Simulation summary

triclinic Au₂BaSiTe₃Se in P1, #1, -1.6% uniaxial deformation along [100] by HSE → longest distance from Te to its first shell of neighbours 2.605 Å, mean transverse strain 0.483 %
Ca5TeSe4 in Immm, at 1 GPa by r²SCAN → longest distance from Te to its first shell of neighbours 3.107 Å, change in volume -1.946 %
AgAuN4Te2 in P-1, -0.75% uniaxial strain along [010] by HSE06+D3 → longest distance from Te to its first shell of neighbours 2.680 Å, mean transverse strain 0.146 %
monoclinic W₄SeTe₇ in Cm, #8, -1.6% uniaxial deformation along [001] by r2SCAN+rVV10 → longest distance from Te to its first shell of neighbours 2.726 Å, mean transverse strain 0.317 %
gamma-GeTe in Pnma, #62 by r2SCAN+rVV10 (remark: doubtful: a label or description may not fit the structure that was computed) → longest distance from Te to its first shell of neighbours 3.196 Å
orthorhombic TeO₂ in Fdd2, #43, +1% biaxial strain parallel to (001) by r²SCAN → longest distance from Te to its first shell of neighbours 2.139 Å, strain normal to the (001) plane -0.939 %
monoclinic CdCu₂GeSeTe₃ in Cm, #8, +0.75% biaxial strain parallel to (001) by r²SCAN → longest distance from Te to its first shell of neighbours 2.860 Å, strain normal to the (001) plane -0.944 %
monoclinic Hg₄Be₂TeSe₅ in Cm, #8, -1.5% biaxial strain parallel to (001) by HSE → longest distance from Te to its first shell of neighbours 2.761 Å, strain normal to the (001) plane 0.987 %